Zr2GaGe3 (space group Amm2, No. 38) by r2SCAN meta-GGA => energy below which phonons contribute half of the electrical resistivity at 77 K 18 meV
ZrCuGeAs (space group P4/nmm, No. 129) by r2SCAN meta-GGA => energy below which phonons contribute half of the electrical resistivity at 77 K 21 meV
SmMgPd (space group P-62m, No. 189) by r2SCAN meta-GGA => energy below which phonons contribute half of the electrical resistivity at 77 K 9.4 meV
Nb3Ir (space group Pm-3n) by r2SCAN meta-GGA => energy below which phonons contribute half of the electrical resistivity at 77 K 17 meV
Zr6N (space group P-31m) by r2SCAN meta-GGA => energy below which phonons contribute half of the electrical resistivity at 77 K 15 meV
DyAl (space group Pbcm, No. 57) by r2SCAN meta-GGA => energy below which phonons contribute half of the electrical resistivity at 77 K 10 meV
Ca4Pd4Si3 (space group C2/c, No. 15) by DFT (PBEsol) => energy below which phonons contribute half of the electrical resistivity at 77 K 12 meV
HoRu3B2 (space group P6/mmm) by r2SCAN meta-GGA => energy below which phonons contribute half of the electrical resistivity at 77 K 8.0 meV
CdI2-type nickel ditelluride by r2SCAN meta-GGA => energy below which phonons contribute half of the electrical resistivity at 77 K 10 meV
LaPdHg (space group P-62m, No. 189) by PBEsol with spin–orbit coupling => energy below which phonons contribute half of the electrical resistivity at 77 K 9.0 meV
WRh3 (space group P6_3/mmc, No. 194) by r2SCAN meta-GGA => energy below which phonons contribute half of the electrical resistivity at 77 K 18 meV
ScZr3Sn2C2 (space group P3m1, No. 156) by r2SCAN meta-GGA => energy below which phonons contribute half of the electrical resistivity at 77 K 12 meV
Ba3Ir4Sn4 (space group I-43m, No. 217) by r2SCAN meta-GGA => energy below which phonons contribute half of the electrical resistivity at 77 K 10 meV
β-WB (space group Cmcm) by r2SCAN meta-GGA => energy below which phonons contribute half of the electrical resistivity at 77 K 17 meV
YbCuAl (space group P-62m, No. 189) by r2SCAN meta-GGA => energy below which phonons contribute half of the electrical resistivity at 77 K 10 meV
Pt5InSi (space group P4/mmm, No. 123) by r2SCAN meta-GGA => energy below which phonons contribute half of the electrical resistivity at 77 K 9.5 meV